crystal	symmetry	case	functional	remark	result
tantalum niobium indium selenide Ta₂NbIn₂Se₆	C2	Pb replacing Ta (Pb_Ta), 1 of 6 replaced	DFT-PBEsol	-	DOS near EF (about ±0.4 eV) 0.290 states/eV per atom
EuLi₂GeS₄	I-42m	-	DFT-r2SCAN	-	V/N 20.6 Å³/atom
YNiCuZn intermetallic	R3m	-	rMS-RPBEl	-	DOS near EF (about ±0.2 eV) 0.559 states/eV per atom; ⟨vF⟩ 5.318 10⁵ m/s
Pt₂Hf₂S₃Se₅	-	neutral vacancy on the Se sublattice (V_Se) (site 3 of 3) in a sheet, supercell of 36 atoms	DFT-HSE06	-	height difference Δz between the highest and lowest atoms 3.358 angstrom; avg. 1NN radial relaxation around the defect (+ outward, − inward) 0.070 angstrom; maximum host-atom displacement 0.450 angstrom
CoPt₃Ni₃ intermetallic	-	(010) thin film, about 7 Å thick, orientation given in the ordered crystal's axes, with ruthenium in place of the outermost platinum	DFT-HSE06	-	DOS near EF (about ±0.2 eV) 0.308 states/eV per atom; spin polarisation near the Fermi level -17.49 %; largest single-site spin moment (m_max) 2.404 Bohr magnetons
zirconium titanium niobium nitride Zr₂TiNbN₄	P4mm	(110) slab, 6.7 Å thick layer	DFT-HSE06	doubtful	DOS near EF (about ±0.2 eV) 0.311 states/eV per atom
TaAlN2	P3m1	(11-20) surface, 4.7 Å film	PET-OMat-S (machine-learned potential)	-	surface energy 1.68 J/m^2
hafnium zirconium cobalt arsenide HfZrCoAs	-	(100) thin film, approximately 10 Å thick, indexed in the unit cell of the ordered structure	optPBE-vdW	-	work function φ 4.22 eV